Simulation summary

1. regular Si-Si bond with added H and F near the interface of SiO2 on Si0.75Ge0.25(001) strained to Si, 1.6 Å from interface 1 on the Si0.75Ge0.25 side: TASK (remark: one site in one model; one charge is only metastable; the passivant doesn't stay bonded at the defect; the defect moves or rebonds away from this site; the same calculation in HSE06 missed its lab check) ε(+2/+1) − E_VBM, Si0.75Ge0.25 -1.29 eV